Simulation summary

rhombohedral Bi (R-3m) by revPBE (remark: doubtful) → average DOS within approximately ±0.4 eV of the Fermi level 0.169 states/eV per atom
AuCu2In3 (P-3m1) by LAK → average DOS within approximately ±0.4 eV of the Fermi level 0.421 states/eV per atom
TiWO4 (Pmn21, orthorhombic) by LAK → average DOS within approximately ±0.4 eV of the Fermi level 0.421 states/eV per atom
δ-MoN (P63mc), +2.25% shear strain between [0001] and [1-100] by DFT-LDA → average DOS within approximately ±0.4 eV of the Fermi level 0.399 states/eV per atom
HfNbAlC (P3m1) by r²SCAN → average DOS within approximately ±0.4 eV of the Fermi level 0.315 states/eV per atom
MoW2TaS8 (P-6m2, hexagonal), under biaxial strain of +0.5% in the (0001) plane by PBE+D3(BJ) → average DOS within approximately ±0.4 eV of the Fermi level 0.174 states/eV per atom, strain energy per atom 0.648 meV atom⁻¹, average in-plane stress (tensile positive) 1.409 GPa
Chevrel-phase TlMo6Se8 by vdW-DF-cx → average DOS within approximately ±0.4 eV of the Fermi level 0.487 states/eV per atom
PdTeSe (P21/c) by GGA-PBEsol → average DOS within approximately ±0.4 eV of the Fermi level 0.562 states/eV per atom
Ni2Pd4Fe3Si3 (P-3m1, trigonal), lattice parameters set to Fe3Co4Ni2Si3 values by GGA-PBE (remark: doubtful: the average over energy may be far from the value at the Fermi level itself, and can even change the other way) → average DOS within approximately ±0.4 eV of the Fermi level 0.697 states/eV per atom
Fe2Mn3AgO8 (R3m, rhombohedral), under an applied pressure of 3 GPa by GGA-PBEsol → average DOS within approximately ±0.4 eV of the Fermi level 0.600 states/eV per atom, spin polarization around the Fermi energy -77.70 %, maximum spin magnetic moment on a single atom 3.755 μB
Zr4Co7Ge6 (Im-3m), +1% uniaxial strain along [001] by GGA-PBE → average DOS within approximately ±0.4 eV of the Fermi level 0.539 states/eV per atom, strain energy per atom 0.981 meV atom⁻¹, uniaxial stress σ (positive in tension) 2.159 GPa
Mn3VO8 (Pmmm, orthorhombic), +1.5% (010) biaxial strain, out-of-plane dimension fixed by GGA-PBE (remark: doubtful) → average DOS within approximately ±0.4 eV of the Fermi level 0.252 states/eV per atom, spin polarization around the Fermi energy 36.08 %, maximum spin magnetic moment on a single atom 2.475 μB, strain energy per atom 7.054 meV atom⁻¹, average in-plane stress (tensile positive) 7.731 GPa
Cr2AgTe4 (Fd-3m), +0.5% biaxial strain in the (001) plane by vdW-DF-cx → average DOS within approximately ±0.4 eV of the Fermi level 0.324 states/eV per atom, spin polarization around the Fermi energy 37.49 %, maximum spin magnetic moment on a single atom 2.915 μB
AlSc4YN6 (P4mm, tetragonal) by TPSS (remark: doubtful: the average over energy may be far from the value at the Fermi level itself, and can even change the other way) → average DOS within approximately ±0.4 eV of the Fermi level 0.031 states/eV per atom
W3N8 (Cmmm), +0.5% biaxial strain in the (100) plane by SCAN → average DOS within approximately ±0.4 eV of the Fermi level 0.758 states/eV per atom
AlHf4N3 (P63/mmc, hexagonal), under biaxial strain of -1% in the (0001) plane by GGA-PBEsol → average DOS within approximately ±0.4 eV of the Fermi level 0.220 states/eV per atom, strain energy per atom 3.548 meV atom⁻¹, average in-plane stress (tensile positive) -4.285 GPa
ordered W0.25Mo0.75Te2 (Pm, monoclinic) by DFT-LDA → average DOS within approximately ±0.4 eV of the Fermi level 0.345 states/eV per atom
Al9NbTi2 (C2/m, monoclinic) by GGA-PBE → average DOS within approximately ±0.4 eV of the Fermi level 0.364 states/eV per atom
Al5GaN3As3 (P3m1, trigonal) by r²SCAN → average DOS within approximately ±0.4 eV of the Fermi level 0.077 states/eV per atom
Ru11W (R32, rhombohedral) by r2SCAN+rVV10 → average DOS within approximately ±0.4 eV of the Fermi level 0.857 states/eV per atom
HfTi4Se10 (P-3m1), at 3 GPa by PBE+D3(BJ) → average DOS within approximately ±0.4 eV of the Fermi level 0.298 states/eV per atom
ordered PtSe1.5Te0.5 (P-3m1, trigonal), under biaxial strain of +2% in the (0001) plane by DFT-LDA → average DOS within approximately ±0.4 eV of the Fermi level 0.329 states/eV per atom
FeNiB2 (P21/c) by r²SCAN → average DOS within approximately ±0.4 eV of the Fermi level 0.453 states/eV per atom, spin polarization around the Fermi energy -10.72 %, maximum spin magnetic moment on a single atom 1.745 μB
V4TaSi3 (I4/mcm, tetragonal) by revTPSS → average DOS within approximately ±0.4 eV of the Fermi level 0.732 states/eV per atom